When an O atom (bonded to 1 In, 1 Ga and 2 Zn; 3.67 Å from the defect) at an O vacancy holding one H (charge -1; as H on metal; the missing O was bonded to 2 In and 2 Zn; nearest metals Ga at 1.6 Å, In at 1.6 Å, Zn at 2.1 Å, Ga at 3.2 Å and Zn at 3.4 Å) in a-In–Ga–Zn–O with cation ratio In:Ga:Zn = 3:1:1 is calculated with r2SCAN meta-GGA (remark: such values missed their lab check; a learned potential made the glass; it may ionize in a larger cell; metals trap two of the electrons, and in HSE06 such forms are almost never as stable as charge +1), the C_Q(¹⁷O) is -2.56 MHz and the asymmetry parameter η of the electric field gradient tensor is 0.34. When an O atom (bonded to 2 In and 1 Zn; 3.22 Å from the defect) at an O vacancy (charge 0; the missing O was bonded to 3 In; nearest metals In at 1.8 Å, In at 1.8 Å, In at 2.1 Å, Ga at 3.6 Å and Zn at 3.7 Å) in a-In–Ga–Zn–O with cation ratio In:Ga:Zn = 3:1:2 is calculated with r2SCAN meta-GGA (remark: such values missed their lab check; a learned potential made the glass), the C_Q(¹⁷O) is 3.46 MHz and the asymmetry parameter η of the electric field gradient tensor is 0.43. When Si-doped wurtzite Al$_{0.75}$Sc$_{0.25}$N with Si on 12.5% of cation sites and charge-compensating vacancies on 4.17% of cation sites (zero stress, one Al$_{28}$Sc$_{12}$Si$_{6}$N$_{48}$ special quasirandom structure (SQS), single-domain) is calculated with DFT-LDA (remark: not checked against measurements), the elastic constant C$_{11}$ is 306 GPa, the elastic constant C$_{12}$ is 147 GPa, the elastic constant C$_{13}$ is 120 GPa, the elastic constant C$_{33}$ is 234 GPa and the elastic constant C$_{44}$ is 101 GPa. When the reaction [C2F3O2]* + Ru(tmm)(CO)3 → [C2F3O2]Ru(tmm)(CO)2* + CO (Ru(tmm)(CO)3 = tricarbonyl(trimethylenemethane)ruthenium) at a full inhibitor layer of CF3COOH (bound by CF3COOH → C2O2F3* + ½ H2; 6.3 per nm²) on clean Ru(0001) surface (1.57 nm² supercell) is calculated with r²SCAN+rVV10 (remark: a spectator ligand has slipped on or left its metal), the Bader charge of the reacting O atom at the transition state is -1.19 e, the Bader charge of the reacting Ru atom at the transition state is 0.96 e and the Bader charge of the reacting C atom at the transition state is 1.19 e. We ran TASK on a single oxygen vacancy near the interface between (100)-oriented orthorhombic Hf$_{0.5}$Zr$_{0.5}$O$_{2}$ and the amorphous SiO$_{2}$ beneath it (0.3 Å into the orthorhombic Hf0.5Zr0.5O2 from interface 2, at a site bonded to 1 Hf + 1 Si + 1 Zr) (remark: one site in one model; the defect moves or rebonds away from this site; the same calculation in HSE06 missed its lab check) and found that its E$_{t}$ − E$_{V}$ (+2/0, o-Hf$_{0.5}$Zr$_{0.5}$O$_{2}$) is 3.43 eV. When the etch step (*O)2SiF2 + HF(g) + H2O(g) → (*O)SiF3 + *OH + H2O(g) (HF breaking the Si-O back bond, with H2O as the proton's relay; once the site has reacted with 1 HF) on OH-terminated a-SiO$_{2}$, 4.1 OH/nm² (initial bond lengths at one Si site: Si–F 1.57 and 1.57 Å, Si–O 1.61 and 1.61 Å, cell area 1.45 nm²) is calculated with RPBE//r²SCAN+rVV10 (remark: r2SCAN+rVV10 missed its lab check on barriers; one patch of a glass that a learned potential made; one site of one small amorphous model; the surface is metastable, as it has a lower form), the E$_{a}$ from the adsorbed state is 1.09 eV, the transition state energy with respect to the separated reactants is 0.37 eV and the barrier for the reverse step, starting from the adsorbed products is 1.27 eV. We ran LAK on a vacancy on an O site in a stack of amorphous HfO$_{2}$ with TaN(001) electrodes on both sides (2.1 angstrom from the electrode's outer atomic plane at interface no. 1, bonding partners 3 Hf and 1 Ta, 8.0×10¹³ per square centimetre) (remark: one site in one model; only its sign was checked against measurements) and found that its change in n-type Schottky barrier height, ΔSBH_n (positive with rising EWF) is 0.07 eV. We ran ωB97M-V/C-PCM//B3LYP-D4 on the Si–O bond-breaking reaction of the OH⁻ anion with the hafnium silicate cluster Si(OH)$_{3}$-OHf(OH)$_{3}$ in water (3 extra explicit H2O, [etchant] = 1 M, associative pathway) (remark: this method missed its lab check; includes the metal's uptake of water; the metal may hold too few waters; forms with a further bridge, which can be much lower, were left out) and found that its free energy of the pre-reaction complex with respect to the isolated reactants at 25 °C is -118.3 kJ mol⁻¹, its activation free energy from the separated reactants to the first transition state (Si–O bond formation) at 25 °C is -37.5 kJ mol⁻¹, its Gibbs free energy of the first intermediate (adduct) relative to the separated reactants at 25 °C is -46.9 kJ mol⁻¹, its ΔG of the second intermediate vs. separated reactants (adduct, 25 °C) is -69.2 kJ mol⁻¹, its Gibbs free energy of TS3 (Si-O bond cleavage) relative to the separated reactants at 25 °C is -55.9 kJ mol⁻¹ and its Gibbs free energy change from the separated reactants to the product complex at 25 °C is -100.3 kJ mol⁻¹. We ran ωB97M-V/SMD//B3LYP-D4 with 12 explicit outer waters on [NbO(OH)3(H2O)2](aq) + HSO4⁻(aq) + H⁺(aq) ⇌ [Nb(SO4)(OH)3(H2O)2](aq) + H2O (ligand, in any protonation state: sulfate) (remark: not checked against measurements, and ωB97M-V/SMD's mean absolute error on binding constants is 1.8 log units) and found that its logarithm of the equilibrium constant (log_10 K) at 25 °C is 4.5 and its standard reaction free energy ΔG° at 25 °C is -25.6 kJ mol⁻¹. When the reaction C2H5O* → C2H4 + O* + H* at a full inhibitor layer of ethanol (bound by EtOH + OH* → C2H5O* + H2O; 4.7 per nm²) on amorphous Ta$_{2}$O$_{5}$ film surface with an areal OH density of 4.7/nm² (1.27 nm² supercell) is calculated with r²SCAN+rVV10 (remark: one patch of a glass that a learned potential made; the slab has a lower form), the length of the new H-O bond in the product is 0.97 Å. When the reaction O-[C5H15N2Si]* + MoO2Cl2 → O-MoO2Cl* + [C5H15N2Si]Cl at a full inhibitor layer of tris(dimethylamino)(methyl)silane (bound by SiMe(NMe2)3 + H* → SiC5H15N2* + C2H7N; 1.8 per nm²), less one molecule per cell, on amorphous Al$_{2}$O$_{3}$ film surface with an areal OH density of 7.2/nm² (lateral cell area 1.11 nm², under 10 Pa of gas) is calculated with transition-state theory on optB88-vdW//r²SCAN+rVV10 (remark: not checked against measurements; an unconfirmed saddle; one patch of a glass that a learned potential made; the slab has a lower form; with estimated vibrations), the log10(net TOF / s⁻¹) at 250 °C, without competing reactions is 1.7, the log10(net TOF / s⁻¹) at 400 °C, without competing reactions is 1.7 and the log10(net TOF / s⁻¹) at 550 °C, without competing reactions is 1.3. We ran r²SCAN-D4//PBE0-D3(BJ) on the gas-phase reaction Zr(CH3O)(MeCp)2(CH3) → Zr(HCHO)(MeCp)2 + CH4 (remark: not checked against measurements) and found that its molar enthalpy of reaction at 298 K is 77.4 kJ mol⁻¹. When nickel-doped tetragonal Hf$_{0.5}$Zr$_{0.5}$O$_{2}$ (space group P42/nmc) with Ni on 6.25% of its cation sites and compensating vacancies on 3.12% of its O sites (fully relaxed, single Hf$_{15}$Zr$_{15}$Ni$_{2}$O$_{62}$ SQS) is calculated with DFT-LDA (remark: the same calculation in r2SCAN+rVV10 missed its lab check), the mean static k value at fixed strain is 35.1, the smallest principal value of ε$_{r}$^S (static) is 20.8, the median principal value of the static relative permittivity tensor, constant strain is 37.4 and the highest principal component of the static clamped-strain permittivity is 47.1. When dissociative electron capture by gaseous WH$_{2}$F$_{3}$ to give WH$_{2}$F$_{2}$ + F⁻ is calculated with ωB97M-V//ωB97X-D3(BJ) (remark: not checked against measurements; a ground state's spin is unsure), the thermodynamic threshold energy at 0 K is 1.37 eV. We ran HSE06+D3(BJ)//r²SCAN+rVV10 on a single Ru adatom on Si(110), with one H on each top Si atom (including any reaction with the surface) (remark: the same calculation in r2SCAN+rVV10 missed its lab check; it reacts with the surface, and a lower structure may well be missing) and found that its adsorption energy relative to the isolated gas-phase atom (positive = exothermic) is 3.98 eV. We ran r2SCAN meta-GGA on interstitial Ba in a-SiN:H with 20 at.% H (Fermi level at the middle of the band gap) (remark: not checked against measurements; the glass is a bond-switching model; no lower charge was tried) and found that its most stable charge state is 0.00 e.